Simulation summary

MoTc4BeSi2 (I4/mcm, #140) by r2SCAN meta-GGA -> bulk modulus 269 GPa